Computed values

Crystal; Space group; Case; Functional; Remark; Result
Ga2AlB3N6; Amm2; -; PBEsol+D3(BJ); doubtful; hole mass (harmonic mean over directions) 0.850 m_e
lanthanum manganese fluoride LaMn2F8; I-42m; -; PBE+U; -; largest spin moment on one atom 4.330 μB
ordered Li2Zr0.5Ti0.5SiO5; P4mm; +2.4% biaxial strain parallel to (001), zero out-of-plane strain; PBEsol; -; "hole mass (harmonic mean over directions) 1.546 m_e; energy relative to the unstrained cell 10.89 meV/atom; mean in-plane stress, positive in tension 6.721 GPa"
La2NiSiO6; P4/mmm; -; PBEsol; -; net moment 0.05 μB per atom
InScGaAlO6; R3; -; MACE-MPA-0 (machine-learned potential); -; volume 10.9 Å³ per atom
WSTe; P63mc; -; HSE06@PBE; -; calculated smallest direct gap 2.034 eV
titanium nitride TiN; -; biaxial ε∥ = -2%, (001) plane; PBE; -; "density of states within about 0.2 eV of the Fermi level 0.407 states/eV per atom; mean Fermi velocity 7.224 10⁵ m/s; energy relative to the unstrained cell 18.76 meV/atom; mean in-plane stress, positive in tension -15.20 GPa"
cadmium cobalt bromide CdCoBr4; -; two-dimensional crystal, biaxial in-plane strain ε = -1%; PBE; -; net moment 0.50 μB per atom
indium gallium zinc oxide InGaZnO4; R3m; biaxial ε∥ = +0.8%, (0001) plane; PET-MAD-S 1.6 (machine-learned potential); -; volume 11.7 Å³ per atom
lithium calcium nitride LiCaN; Pnma; biaxial ε∥ = -2%, (001) plane; vdW-DF; -; "energy relative to the unstrained cell 5.258 meV/atom; mean in-plane stress, positive in tension -2.856 GPa"
tungsten molybdenum rhenium selenide WMo2ReSe8; P-6m2; -; PBE+D3(BJ); -; energy of formation -0.51 eV per atom
YScAl2N4; Pmm2; -0.75% biaxial strain in the (100) plane; PBE; -; "hole mass (harmonic mean over directions) 0.426 m_e; energy relative to the unstrained cell 1.882 meV/atom; mean in-plane stress, positive in tension -3.548 GPa"